cubic diamond (C), B–S defect pair (BC–SC), charge 0, spin 1/2, about Cs symmetry, nucleus: C with 3 C at 1.50 to 1.55 Å and 1 S at 1.70 Å, 1.7 Å from the atom with the most spin, mean of 2 alike / PBEsol on HSE06 geometries / isotropic ¹³C hyperfine coupling a: 95.1 MHz / axial ¹³C hyperfine coupling b (A∥ = a + 2b): 8.71 MHz / net spin on the atom (in its Voronoi cell): 0.092 electrons
4H-SiC (P63mc), Si-site Ir (IrSi), 4H polytype, charge -2, spin 3/2, on the hexagonal site of Si, about C3v symmetry, nucleus: C with 4 Si at 1.87 to 1.90 Å, 4.8 Å from the atom with the most spin, mean of 3 alike / HSE06 / isotropic ¹³C hyperfine coupling a: 3.92 MHz / axial ¹³C hyperfine coupling b (A∥ = a + 2b): 0.37 MHz / net spin on the atom (in its Voronoi cell): 0.010 electrons / net s spin on the atom (in its PAW sphere): 0.002 electrons / net p spin on the atom (in its PAW sphere): 0.004 electrons